First-principles data

## HF-treated Si(111) (starting termination of one H per top Si, uptake of 2.6 HF per nm²), recoil ejection of Si2HF3 from the surface, kick along the outward normal to the group Si2HF3 as a whole, which has 2 Si-Si bonds to the surface and whose Si lies 2.96 Å below the highest atom, 1.15 nm² cell at 0 K
r2SCAN results
remark: Bader's method divides the host's own bonds unreliably
Bader charge on the kicked Si atom before the kick: 0.86 e
mean Bader charge on the bonded Si neighbors before the kick: -0.04 e

## β-Si$_{3}$N$_{4}$(10-10) (NH$_{2}$: 4.5 nm⁻², NH: 4.5 nm⁻²), band of the symmetric C-H stretch of CH3 bonded to N (the lower in wavenumber of 2 such; one mode per cell) at the reacting site after the step N-H* + Hf(NMe2)4 → N-Hf(NMe2)3* + HNMe2, 1.3 nm² cell
rev-vdW-DF2 results
remark: the product may have lower forms
average length of the stretching bonds: 1.117 Å

## reaction Hf(MeCp)(NH)* → Hf(MeCp)* + NH* on Hf/N-terminated HfN(100)
RPBE//rev-vdW-DF2 results
barrier height from the adsorbed reactant to the transition state: 2.13 eV

## adsorbate-free Au(111) surface, ordered monolayer of the phosphonic acid C11H25O3P (R-PO(OH)2 → RPO3H* + ½ H2, R = undecyl), 3.92 molecules per nm², 2 per cell
optB88-vdW on rev-vdW-DF2 geometries results
remark: not checked against measurements; noisy by about 0.05 eV; without the herringbone reconstruction
work function Φ of the uncoated substrate: 5.51 eV

## gaseous Sc(tBu)Cl2, name: (tert-butyl)dichloroscandium
G0W0@ωB97X-D3(BJ)//ωB97X-D3(BJ) results
remark: not checked against measurements
ionization energy of occupied level 13, counted from the highest, degenerate levels grouped: 23.2 eV
ionization energy of occupied level 14, counted from the highest, degenerate levels grouped: 23.7 eV
ionization energy of occupied level 15, counted from the highest, degenerate levels grouped: 25.6 eV
ionization energy of occupied level 16, counted from the highest, degenerate levels grouped: 39.3 eV

## CuCl2(001), reaction Cu(PEt3)* + PEt3(g) → Cu(PEt3)2* at a top Cu atom (originally bonded to 4 Cl), 1.67 nm² cell
HSE06-D3(BJ)//r2SCAN+rVV10 results
remark: not checked against measurements; a lower magnetic state may exist; a state may be metastable; a structure isn't fully relaxed; another spin state is close in energy; includes a change of distant moments; its electronic state is in doubt
ligand-uptake reaction energy: -0.96 eV

## zircon (ZrSiO$_{4}$), V$_\text{Zr}$, net spin 0 μB at charge -2 and 1 μB at charge -3
r2SCAN results
remark: a lower electronic state was found; one charge is never the lowest (negative U); such energies were too low in their lab check
vertical absorption energy for exciting an electron from the defect at charge -3 to the conduction band: 5.08 eV
vertical photoluminescence energy for hole capture at charge -3: 0.16 eV

## Ga vacancy near the HfO$_{2}$/GaN(0001) interface, 6.1 Å into the GaN from interface 1, the Ga face, (0001), of GaN against HfO2, at a site bonded to 4 N
HISS results
remark: one site in one model; a metastable level in HSE06; the defect moves or rebonds away from this site; a broken-symmetry spin state; the same calculation in HSE06 missed its lab check
(+2/+1) charge transition level above the VBM of GaN: 0.88 eV

## polar orthorhombic (Pca21) Hf0.75Zr0.25O2 with Sr on 6.25% of the cation sites and compensating vacancies on 3.12% of the O sites, stress-free, one quasi-random Hf23Zr7Sr2O62 cell, uniform polarization reversal with the polar and spacer layers swapping roles
HSE06 on r2SCAN+rVV10 geometries results
remark: the band's highest image may be no saddle
calculated bandgap energy (at the transition state): 5.31 eV

## reaction HI* → H* + I* on Ru(0001) precovered with 0.6 cymene per nm², 1.59 nm² cell, cymene: p-cymene
RPBE//rev-vdW-DF2 results
remark: the path may rise further; only an estimate, as no saddle converged
reverse activation barrier from the separately adsorbed products: 2.27 eV

## SiMe2(NMe2)2 adsorbed on α-cristobalite SiO2(101) with 4.9 F per nm², coverage 0.61 per nm², intact
r2SCAN+rVV10 results
surface deformation energy: 1.68 eV
deformation energy of the adsorbate: 0.46 eV
interaction energy of the deformed adsorbate and surface: -2.73 eV
nonlocal dispersion contribution to the adsorption energy: -0.51 eV

## rutile TiO2 (P42/mnm), Al on Ti's site next to F on O's site, charge -1, spin 1/2, about C1 symmetry, nucleus: Al with 5 O at 1.87 to 1.95 Å and 1 F at 1.91 Å, part of the defect, 3.48 Å from the atom with the most spin
r2SCAN on HSE06 geometries results
remark: the isotropic part lacks core polarization
a$_{iso}$(²⁷Al): 0.08 MHz
²⁷Al dipolar hyperfine coupling b (A$_{∥}$ = a$_{iso}$ + 2b): 0.26 MHz

## loss of one H atom from adsorbed HCOOH to the Mo(110) surface, leaving COOH* and H*, at a CH$_{2}$CHCHCH$_{2}$ precoverage of 1.8 per nm², 1.12 nm² cell
harmonic transition-state theory on r2SCAN+rVV10//rev-vdW-DF2 results
remark: the same calculation in rev-vdW-DF2 missed its lab check on clean surfaces' barriers; the layer has a lower arrangement that the search missed; the barrier may be too high, as the path starts above the reactants' lowest state
log10 k$_{fwd}$ (s⁻¹) at 200 °C: 11.6
log10 k$_{fwd}$ (s⁻¹) at 300 °C: 11.9
log10 k$_{fwd}$ (s⁻¹) at 400 °C: 12.2
log10 of the backward rate constant in site⁻¹ s⁻¹ at 300 °C and unit coverages: 3.5

## amorphous GaZnO_x (Ga/Zn = 1/2), Ga atom (bonded to 5 O; 3.07 Å from the defect) at an O vacancy holding two H (charge +2; as one H on metal and a hydroxyl; the missing O was bonded to 4 Zn; nearest metals Zn at 1.8 Å, Zn at 1.9 Å, Zn at 2.1 Å, Zn at 2.4 Å and Zn at 3.4 Å)
r2SCAN results
remark: such values missed their lab check; a learned potential made the glass; the sign means little, as η is near 1
⁷¹Ga quadrupolar coupling constant C_Q: 20.9 MHz
quadrupolar asymmetry parameter η$_{Q}$: 0.96

## c-indium sesquioxide, (Mg$_\text{In}$–Si$_\text{In}$) defect complex, charge 0, C1 symmetry, local vibrational mode: the 2nd highest of 6 found about its light atoms, mainly a stretch of O-Si
r2SCAN results
remark: its lab check passed, but had no case like this; the structure may be metastable in r2SCAN; further local modes may be missing
harmonic vibrational frequency: 768 cm⁻¹
harmonic frequency with the defect's ²⁸Si replaced by ³⁰Si: 763 cm⁻¹
harmonic wavenumber after ¹⁶O → ¹⁸O isotopic substitution of one oxygen atom 1.69 Å from the defect's silicon: 754 cm⁻¹

## intermetallic Al$_{3}$Hf (I4/mmm, No. 139), unsupported (001) film with a thickness of 2.88 nm, made, D022 structure, 13 atomic layers, both faces Al-terminated, 300 K, current along [010]
RPBE on rescaled r2SCAN geometries results
remark: not checked against measurements
G$_{ball}$/W (ΔE$_{F}$ = -0.2 eV): 16.0 G₀/nm
G$_{ball}$/W (ΔE$_{F}$ = -0.1 eV): 16.3 G₀/nm
G$_{ball}$/W (ΔE$_{F}$ = +0.1 eV): 15.9 G₀/nm
G$_{ball}$/W (ΔE$_{F}$ = +0.2 eV): 15.9 G₀/nm

## O$_{3}$ on Ir(111) precovered with C5HF6O2 (hfac) at 1.9 per nm², 1.61 nm² cell, hfac: hexafluoroacetylacetonate
rev-vdW-DF2 results
remark: this method missed its lab check on clean surfaces; the layer rearranges into a higher form than its reference, and a lower one may exist; an adsorbed state may be short-lived; it may split as it lands
E$_{ad}$ (negative = bound): -2.51 eV

## reaction Cu(CH3C(O)CHC(CH2)O)(P(CH3)3)* → Cu(P(CH3)3)* + CH3C(O)CHC(CH2)O* on Al/Cu-terminated η2-CuAl(001) (axes b < c < a)
rev-vdW-DF2 results
remark: this method puts whole depositions too far uphill; a bond is so stretched that an adsorbate may be little more than its pieces
reaction energy relative to isolated adsorbed species, without coadsorbate interactions: -0.34 eV

## zinc-blende GaAs (F-43m), As on Ga's site next to a vacancy of Ga, net spin 0 μB at charge -1 and 1 μB at charge -2
DD-r2SCAN results
ΔQ in the one-dimensional configuration coordinate diagram (-1/-2): 2.17 amu^½ Å
maximum atomic displacement between charge states -1 and -2: 0.11 Å

## amorphous Si:H at 10 at.% H concentration (cell composition H$_{12}$Si$_{108}$), reaction Si-H + H2S → Si-SH + H2 of one molecule with one Si-H bond, at one 1.49 Å bond picked as typical, with the attacked Si bonded to 2 H and 2 Si, and the leaving H to 1 Si
rev-vdW-DF2 on r2SCAN+rVV10 geometries results
remark: the same calculation in r2SCAN+rVV10 missed its lab check on reaction energies; a learned potential made the glass; some cells of the glass have a lower form
reaction energy ΔE (from the isolated molecule and bare glass, byproduct released as gas, negative if favorable): -0.57 eV

## amorphous InGaZnO$_{4}$ surface model (OH coverage = 6.9 nm⁻²), band of the skeletal bend at Al bonded to two Cl and two O (mixed with the In-O stretch of OH bonded to Al and In; one mode per cell) at the reacting site before the step O-H* + O-AlCl2* → (O)2AlCl* + HCl (earlier: AlCl3 monomer binds at O-H and loses Cl as HCl), 1.2 nm² cell
r2SCAN+rVV10 results
remark: not checked against measurements; one small patch, and a learned potential made the glass; other bonds also changed, which the equation doesn't show; less sure, as it couples to atoms that were held
I$_{IR}$ per cell (E ⊥ surface): 40 km/mol

## IrAl(110)/Pca2_1-ZrO$_{2}$(001)/IrAl(110) heterostructure under short-circuit boundary conditions, 8 cation planes thick, CsCl-type IrAl strained to fit the film, abrupt single-domain model, polarization counted from cubic fluorite, polarized from bottom to top, with one O moved from the film's outermost layer into the electrode at the bottom interface, one per 80 Å², neutral cell
RPBE on r2SCAN+rVV10 geometries results
remark: the same calculation in r2SCAN+rVV10 missed its lab check; an electrode reconstructed
total-energy change for uptake of that oxygen atom by the electrode: 2.60 eV

## ZrO$_{2}$:Ce (Pca2₁, Ce on 12.5% of cation sites), (111) film at 0% biaxial strain, one quasi-random Zr28Ce4O64 cell, uniform polarization reversal with the polar and spacer layers swapping roles
LDA results
remark: not checked against measurements
ferroelectric switching energy barrier: 17.4 meV per formula unit
relative energy of the reversed state (initial state = 0, dopants not redistributed): 5.1 meV per formula unit
P$_{s}$ = ΔP/2 along the c axis: 48.5 μC/cm2

## monoclinic zirconium oxide, Bi$_\text{Zr}$, net spin 1 μB at charge 0 and 0 μB at charge -1
r2SCAN results
remark: one charge is never the lowest (negative U); such barriers missed their lab check, and real ones can be far lower
classical electron-capture energy barrier from the crossing of the configuration-coordinate curves, initial charge 0: 1.22 eV
Marcus barrier height for electron trapping at the defect with charge 0: 1.41 eV

## 4H-silicon carbide (P6$_{3}$mc, No. 186), (Mg$_\text{Si}$–O$_\text{i}$) defect complex, 4H polytype, charge -1, spin 1/2, on the quasi-cubic site of Si, about Cs symmetry, nucleus: O with 1 C at 1.35 Å, 1 Si at 1.63 Å and 1 Mg at 1.94 Å, part of the defect, 1.35 Å from the atom with the most spin
DD-PBE0 on HSE06 geometries results
isotropic ¹⁷O HFCC: -22.8 MHz
¹⁷O dipolar hyperfine coupling T (A∥ = a$_{iso}$ + 2T): -16.6 MHz
oxygen-17 quadrupole coupling constant (QCC): -7.69 MHz
atomic spin population (Voronoi partitioning): 0.093 electrons

## zinc-blende-type GaN alloyed with Li and P at cation fractions of 4.17% and 4.17%, respectively, stress-free, one quasi-random Ga44Li2P2N48 cell
HSE06 on r2SCAN+rVV10 geometries results
remark: not checked against measurements
valence-band maximum relative to that of the wurtzite phase, aligned at the anions: 1.07 eV
shift of the conduction band minimum from its wurtzite-phase value, referenced to the anions: -0.20 eV

## previously adsorbate-free (110) face of rutile-structure SnO$_{2}$ in which 2 bromine atoms take the place of each of 2.3 oxygen atoms per nm², 1.29 nm² cell
RPBE//r2SCAN+rVV10 results
remark: sensitive to the slab's thickness
change in the vacuum level from the unmodified surface, with potentials aligned deep in the slab: 0.15 eV

## clean amorphous HfO$_{2}$ after addition of HCl at 5.0 nm⁻², recoil ejection of HfCl3 from the surface, kick along the outward normal to the group HfCl3 as a whole with ligands that it shared with its neighbours, which has 3 Hf-O and 2 Cl-Hf bonds to the surface and whose Hf lies 2.27 Å below the highest atom, 1.19 nm² cell at 0 K, one trajectory after a recoil of 11.77 eV, the departing fragment being the kicked atoms with any ligands that hung on them, less any that have broken away
r2SCAN molecular dynamics results
remark: may be off, as the trajectory didn't conserve energy well; a learned potential made the glass
vertical rise of the escaping fragment at 231.97 fs: 3.51 Å
vertical rise of the escaping fragment at 280.81 fs: 4.01 Å
vertical rise of the escaping fragment at 336.7 fs: 4.50 Å

## rhombohedral BaTiO3 (R3m), Pt on Ba's site
HSE06 results
remark: this charge state isn't settled
nearest-neighbour distance d$_{NN}$ of Pt (neighbour: O), charge +1: 1.93 Å
displacement of Pt from the lattice site in charge state +1: 1.42 Å
nearest-neighbour distance d$_{NN}$ of Pt (neighbour: O), charge 0: 2.03 Å
displacement of Pt from the lattice site in charge state 0: 1.56 Å

## Sb-on-Si substitution at the tetragonal-MoSi$_{2}$(110)/Ti(0001) coincidence interface, one solute atom per 0.71 nm², matched at 4:9 surface cells, rotated by 0.1°, Ti strained by 2.8% and 2.5%
r2SCAN results
remark: not checked against measurements; an idealized interface, with no sites tried inside the Ti; a lower structure may exist; a lower, rearranged form isn't counted; the conductor would break within itself first
bulk-to-free-surface segregation energy of a substitutional solute, bulk MoSi$_{2}$ to MoSi$_{2}$ fracture surface (negative ⇒ segregation favoured): -2.46 eV

## gas-phase dissociative ionization e⁻ + Ti(NMe2)2 → Ti(NMe2) + NMe2⁺ (rearranged) + 2 e⁻
CCSD(T)//ωB97X-D3(BJ) results
remark: not checked against measurements; a ground state's spin is unsure
thermochemical onset at 0 K: 9.54 eV

## gas-phase dissociative ionization e⁻ + TeH(NEt2) → Te(NEt2) + H⁺ + 2 e⁻
B2GP-PLYP-D3(BJ)//ωB97X-D3(BJ) results
remark: not checked against measurements
thermochemical onset at 0 K: 15.94 eV